C2 Nb1 Ti1 (space group P4/mmm) | PET-OMat-S (machine-learned potential) | formation enthalpy: -0.73 eV atom⁻¹